First-principles data

When an isolated pair of neutral Nb and Ba atoms (lowest electronic state found, the interaction energy over the bare nuclei's repulsion) is calculated with scalar-relativistic r²SCAN (remark: not checked against measurements), the screening function at r = 2.4 Å is -7.91e-05 and the screening function at r = 2.6 Å is -0.000123.

When an N atom (in C2H6N; bonded to 2 C, and to Si of the surface; N-C 1.46 Å, N-surface Si 1.71 Å) of reacted Sn(NMe2)4 (split into C4H12Cl2N2Sn (with Cl2 from the slab, with no bond to the surface) and 2 × C2H6N (on Si)) on silicon (100) surface in the 2×1 reconstruction with one chlorine atom bonded to each dimer atom (θ = 0.85 nm⁻²) is calculated with HSE06 ΔSCF on r²SCAN+rVV10 geometries (remark: its lab check passed, but had no case like this; other products may be lower), the N 1s binding energy (referenced to the vacuum level of the adsorbate-free surface, calibrated to one measured line) is 403.37 eV.

We ran RPBE on a cluster of 5 silver atoms on the ruthenium (0001) surface with a quarter monolayer of oxygen ordered (2×2) in hcp hollow sites (most stable configuration found, no reaction with the surface) (remark: the same calculation in r2SCAN+rVV10 missed its lab check; a larger cell may hold a lower, longer shape) and found that its energy gain per atom on clustering of isolated adatoms (positive if clustering is favorable) is 0.03 eV, its energy required to detach a single atom from the cluster onto the bare surface as an isolated adatom is -0.07 eV, its ΔE per atom relative to bulk metal is 0.30 eV, its binding energy per atom relative to free atoms (positive = bound) is 1.72 eV and its dissociation energy into adsorbed 3-atom and 2-atom clusters is -0.02 eV.

When a Cl atom (bonded to Si) of intact adsorbed Si2Cl6 on bare TiN(100) (coverage 0.86 per nm²) is calculated with PBEsol ΔSCF on r²SCAN+rVV10 geometries (remark: its lab check passed, but had no case like this; partly dissociated, with a bond stretched by over 18%; a charge-transfer final state, so the main line may lie higher), the Cl 2p3/2 binding energy (referenced to the Fermi level, calibrated to one measured line) is 199.46 eV.

When the reaction O-AlMeCl* + H2O → O-AlCl(OH)* + CH4 (co-reactant's ligand exchange; following O-H* + AlMe2Cl → O-AlMeCl* + CH4; the grafted Al is bonded to one O and two OH of the surface) on α-phase Al2O3(0001) surface after hydroxylation, with an areal density of bridging OH of 15.3 nm⁻² (slab model with a 1.37 nm² lateral cell) is calculated with transition-state theory on HSE06-D3(BJ)//r²SCAN+rVV10 (remark: r2SCAN+rVV10 missed its lab check on barriers), the base-10 logarithm of the per-site rate (s⁻¹, per free site) of barrier crossing from the gas at 1 Torr and 100 °C is 0.6, the base-10 logarithm of the per-site rate (s⁻¹, per free site) of barrier crossing from the gas at 1 Torr and 200 °C is 0.8, the base-10 logarithm of the per-site rate (s⁻¹, per free site) of barrier crossing from the gas at 1 Torr and 300 °C is 1.0, the base-10 logarithm of the per-site rate (s⁻¹, per free site) of barrier crossing from the gas at 1 Torr and 400 °C is 1.1, the log10 of the rate constant in s⁻¹ from the adsorbed state at 100 °C is 3.2 and the log10 of the rate constant in s⁻¹ from the adsorbed state at 200 °C is 5.1.

We ran PBEsol on HSE06 geometries on carbon incorporated on the oxygen sublattice (C_{O}) in B1 MgO (charge -1, spin 1/2, about D3d symmetry, nucleus: O with 6 Mg at 2.07 to 2.17 Å, 3.02 Å from the atom with the most spin, mean of 6 alike) and found that its isotropic hyperfine interaction with the oxygen-17 nucleus is -11.9 MHz, its A_dip(¹⁷O) (A∥ = A_iso + 2A_dip) is -4.36 MHz, its electric quadrupole interaction constant eQV_zz/h of O-17 is 0.20 MHz and its Voronoi spin population of the atom is 0.027 electrons.

We ran r²SCAN+rVV10 + spin-orbit coupling on Sb-for-Te substitution in a freestanding 2H-phase MoTe2 monolayer (remark: such values missed their lab check) and found that its transition level ε(0/-1) measured from the VBM is 0.31 eV, its transition level ε(0/-1) measured down from the CBM is 0.73 eV and its vacuum-aligned ε(0/-1) is -4.64 eV.

We ran HSE06 ΔSCF on r²SCAN geometries on interstitial H in HfSiO4 (I41/amd) (charge +1, atom: Si with 4 O at 1.60 to 1.71 Å, 2.2 Å from the defect) (remark: such values missed their lab check; the frozen core may make Si's shifts 10 to 20% too large) and found that its binding-energy shift of the Si 2p photoemission peak from its position in the defect-free material is 0.91 eV.

We ran RPBE//rev-vdW-DF2 on breakdown of CHNH already adsorbed on molybdenum (111) into CH* and NH* and found that its energy barrier for the surface reaction from the adsorbed initial state is 0.40 eV.

When InGaZnO4 (space group R3m) doped with 1.4×10²¹ cm⁻³ W on 11.1% of the Zn sites (host crystal with unmixed Ga and Zn layers at its undoped r2SCAN lattice constants, regularly spaced neutral dopants on sites with mirror symmetry only, without spin-orbit effects) is calculated with TASK on r²SCAN geometries (remark: not checked against measurements), the mean energy of the lowest majority-spin W d level in the conduction band (above the valence band edge) is 4.91 eV, the bottom of the lowest majority-spin W d level in the conduction band (above the valence band edge) is 4.82 eV, the top of the lowest majority-spin W d level in the conduction band (above the valence band edge) is 5.00 eV, the occupation of the lowest majority-spin W d state in the CB is 0.0 % and the share on W of the lowest majority-spin W d level in the conduction band is 61 %.

We ran PBEsol on monoclinic Pd5As (C2/m) (r2SCAN-optimized geometry with lattice parameters a < b < c) and found that its ρ×λ figure of merit (constant mean free path, from the isotropic average of the conductivity tensor) is 15.8 ×10⁻¹⁶ Ω m².

We ran r²SCAN+rVV10 on polar orthorhombic (Pca21) HfO2 with Si on 6.25% of the cation sites and uncompensated vacancies on 1.56% of the O sites (stress-free, one quasi-random Hf30Si2O63 cell) and found that its effective coordination number of Si is 5.3, its average bond distance of Si to its bonded neighbors is 1.799 Å, its effective coordination number of Hf is 6.4, its average bond distance of Hf to its bonded neighbors is 2.119 Å, its effective coordination number of O is 3.1 and its average bond distance of O to its bonded neighbors is 2.082 Å.

We ran r²SCAN+rVV10 on a gain peak (mostly the wag of CH2 bonded to C and N) in the infrared difference spectrum (after less before, reacting groups only, field normal to the surface, 20 cm-1 line width) of the step Ge-H* + Hf(NEtMe)4 → Ge-Hf(NEtMe)3* + HNEtMe on dimerized Ge(100) slab (2×1 reconstruction, one terminal H per dimer atom) (computational cell 1.3 nm² in area) (remark: the product may have lower forms) and found that its ω_harm is 1376 1/cm.

When a single gas-phase pair of neutral Sn and Xe atoms (most stable electronic state found, E = 0 for the dissociated atoms) is calculated with scalar-relativistic Hartree-Fock (remark: not checked against measurements), the interatomic potential at 0.35 Å is 9763.5 eV, the interatomic potential at 0.4 Å is 6850.8 eV, the interatomic potential at 0.45 Å is 4961.6 eV, the interatomic potential at 0.5 Å is 3676.1 eV, the interatomic potential at 0.6 Å is 2080.8 eV and the interatomic potential at 0.7 Å is 1237.7 eV.

When the aqueous conversion of [Ce(NH2OH)(H2O)7]³⁺ (square antiprismatic, doublet, ligand bound by 1 O on N, protonated at amine N) to [Ce(NH2OH)(H2O)8]³⁺ (capped square antiprismatic, doublet, ligand bound by 1 O on N, protonated at amine N) (balanced by liquid water; ligand, in any protonation state: hydroxylamine) is calculated with ωB97M-V/SMD//B3LYP-D4 with 12 explicit outer waters and a learned potential's vibrations (remark: not checked against measurements; unsure by about 10 kJ/mol), the standard Gibbs energy change at 25 °C is 10.0 kJ/mol.

When a Zn atom (bonded to 4 O; 3.17 Å from the defect) at an O vacancy holding two H (charge 0; as two H on metals; the missing O was bonded to 2 In and 1 Zn; nearest metals In at 2.0 Å, In at 2.4 Å, Zn at 3.2 Å, Ga at 3.3 Å and Ga at 3.6 Å) in non-crystalline InGaZnO4 is calculated with r2SCAN (remark: not checked against measurements; a learned potential made the glass; with the core hole its sign may differ), the initial-state Zn 1s core-level binding energy shift relative to the Zn average in the defect-free film is 0.17 eV and the initial-state chemical shift of the Zn 1s XPS binding energy from the same atom's defect-free value is 0.58 eV.